CuCo2Cr6Se12 [C2/m]
functional: DFT-r2SCAN
first-neighbor distance r(Cr–Se): 2.49 angstrom
first-neighbor distance r(Co–Se): 2.51 angstrom
first-neighbor distance r(Cu–Se): 2.56 angstrom

GeAsTe3 [P21/m, monoclinic]
functional: r2SCAN+rVV10
first-neighbor distance r(As–Te): 2.69 angstrom
first-neighbor distance r(Ge–Te): 2.79 angstrom

ZnNi4Sc3 [R-3m, rhombohedral]
functional: DFT-r2SCAN
first-neighbor distance r(Sc–Ni): 2.56 angstrom
first-neighbor distance r(Ni–Zn): 2.63 angstrom

RaAcAgTe3 [Cmcm]
functional: r2SCAN+rVV10
first-neighbor distance r(Ag–Te): 2.84 angstrom
first-neighbor distance r(Ac–Te): 3.27 angstrom
first-neighbor distance r(Ra–Te): 3.56 angstrom